## HfSeH2 in Pmn21, +1% uniaxial strain along [100]
r²SCAN results
longest H bond length in the first coordination shell: 2.181 Å
⟨ε_⊥⟩: -0.164 %

## Rb4HCl3 in Cmmm, at 2 GPa
r²SCAN results
longest H bond length in the first coordination shell: 3.045 Å
relative change in volume ΔV/V_0: -9.855 %

## GeH3Cl in Cmc2_1, at 1.5 GPa
HSE06+D3 results
longest H bond length in the first coordination shell: 1.511 Å
relative change in volume ΔV/V_0: -14.44 %

## SrPdH4 in Immm
r²SCAN results
longest H bond length in the first coordination shell: 1.632 Å